## lithium indium telluride LiInTe2 [#156]
PET-MAD-S 1.6 (machine-learned potential) results
G_VRH: 8.97 GPa
VRH Young's modulus: 23.90 GPa
single-crystal elastic constant C11: 44.47 GPa
single-crystal elastic constant C12: 20.78 GPa
single-crystal elastic constant C13: 11.67 GPa
single-crystal elastic constant C33: 38.36 GPa

## intermetallic Li2NiIn [#216], under biaxial strain of +1.2% in the (111) plane
GGA-PBEsol results
electronic density of states near the Fermi level (within about 0.2 eV): 0.467 states/eV per atom
mean Fermi velocity ⟨vF⟩: 6.757 10⁵ m/s
elastic strain energy: 1.628 meV per atom
avg. in-plane stress (+ = tension): 1.700 GPa

## intermetallic Ta2WMo2 [#107]
GGA-PBE results
calculated electronic band gap: 0.0 eV

## ordered Sn0.2Si0.8 [#166]
GFN1-xTB (tight binding) results
volume per atom: 24 Å^3/atom